DFT results

additional Ru atom in BPSG containing three B and two P atoms for every 14 Si atoms, charge state +2, ground-state site in each structural model, averaged over models by r²SCAN (remark: this method missed its lab check; the glass is a bond-switching model) → distance from Ru to its nearest atom 2.08 Å
an extra Ru atom in amorphous Ta3N5, charge 0, mean over cells' lowest sites by r²SCAN (remark: this method missed its lab check; a learned potential made the glass; charge or spin leaves the guest in some cells) → distance from Ru to its nearest atom 2.04 Å
Ru interstitial in a-Y2Si2O7, charge state -1, ground-state site in each structural model, averaged over models by r²SCAN (remark: this method missed its lab check; a learned potential made the glass) → distance from Ru to its nearest atom 2.01 Å
W (Im-3m), Ru_W at the 71° mixed 1/2⟨111⟩ dislocation, dislocation with b = 1/2⟨111⟩ lying along ⟨111⟩ in the (110) slip plane, defect–image distance 8.2 Å along the line by GGA-PBEsol → distance from Ru to its nearest atom (at the core) 2.45 Å, Löwdin charge of Ru (at the core) 0.16 e, distance of its best site from the core's centre 1.3 Å, excess Voronoi volume of its best site in the clean core -3.1 %